Simulation summary

GeSi5N8 (space group I-4), neutral H interstitial defect, 56-atom cell by GFN1-xTB (tight binding) (remark: doubtful) -> calculated largest energy gap near the Fermi level 2.666 eV
GaIn2P2As (space group P3m1) by DFT (r2SCAN) -> calculated largest energy gap near the Fermi level 1.002 eV, calculated occupied-unoccupied gap 1.002 eV
MgZnO2 (magnesium zinc oxide) (space group C2) by HSE06@PBE -> calculated largest energy gap near the Fermi level 3.696 eV, calculated occupied-unoccupied gap 3.696 eV; vs measured: Mg0.5Zn0.5O (alloy): band gap 4.5 eV (film)
antifluorite Na2O by HSE06@PBE -> calculated largest energy gap near the Fermi level 3.580 eV, calculated occupied-unoccupied gap 3.580 eV
In2Al2P3Sb (space group Pm) by HSE06@PBE -> calculated largest energy gap near the Fermi level 1.359 eV, calculated occupied-unoccupied gap 1.359 eV
Mg2SnSiN4 (space group I-4) by HSE06@PBE -> calculated largest energy gap near the Fermi level 3.388 eV, calculated occupied-unoccupied gap 3.388 eV
Ge2Sb4SeTe7 (space group P1), neutral Se antisite on the Ge site (site 2 of 2), 28-atom cell by HSE06@PBE -> calculated largest energy gap near the Fermi level 0.386 eV, calculated occupied-unoccupied gap 0.386 eV
HfS2 (hafnium sulfide), 2D form by HSE06@PBE -> calculated largest energy gap near the Fermi level 2.230 eV, calculated occupied-unoccupied gap 2.230 eV
Mo3S4SeTe (space group Cm), P dopant on a S site (site 1 of 4), 1 in 20 by DFT (LDA) -> calculated largest energy gap near the Fermi level 0.646 eV, calculated occupied-unoccupied gap 0.000 eV
TiSi3O8 (space group Cmmm), neutral Ti-on-Si antisite (site 2 of 2), 24-atom cell by DFT (PBE) -> calculated largest energy gap near the Fermi level 1.760 eV, calculated occupied-unoccupied gap 1.760 eV
W2Mo2Se5Te3 (space group P3m1) by HSE06@PBE -> calculated largest energy gap near the Fermi level 0.819 eV, calculated occupied-unoccupied gap 0.819 eV
InGa6AlN8 (indium gallium aluminum nitride) (space group P-42m), neutral Ga vacancy (site 2 of 3), 32-atom cell by DFT (PBEsol) -> calculated largest energy gap near the Fermi level 0.505 eV, calculated occupied-unoccupied gap 0.035 eV